- In4P3Sb [P-43m]: PET-OMat-S+D3(BJ) (machine-learned potential) volume per atom 28 Å3/atom
- RaSrSTe [#160], +2% uniaxial strain along [0001]: r2SCAN+rVV10 volume per atom 36 Å3/atom